Compound, Space group, Case, measured, Functional, Remark, Maximum local spin moment [μ_B]
Cr2O3, #167, -, "ordered moment 2.76 μB (for Cr, extrapolated to 0 K)", PBE, -, 2.528
SrMn3Ni4O12, #204, -, -, PBE+U, -, 3.900
KS2VO7, #1, -, -, PBE+U, -, 1.900
FeCoCr4O8, #44, -, -, r²SCAN, -, 3.600
EuCo2Al9, #191, under 15 GPa pressure, -, PBE, -, 6.554
La2TiFeO6, #123, -, -, HSE06, -, 1.565
Cr2S3, #148, cell parameters taken from Cr2Se3, "unstrained Cr2S3 (β, R-3): ordered moment 1.82 μB (for Cr, 4.2 K, Cr III site)", LDA, -, 3.008
ScBi2FeO6, #146, +1.5% [0001] uniaxial strain, -, SCAN, not the ground state, 4.100
Cu2GaVSe4, #82, cell parameters taken from Cu2GaAlSe4, -, PBE, -, 1.785
Ba2La2V4O11, #65, -, -, r²SCAN, -, 1.810
KEuHfWO6, #216, under 6 GPa pressure, -, PW91+U, -, 6.734
Ni2Tc2O7, #141, -, -, PBE+U, -, 1.790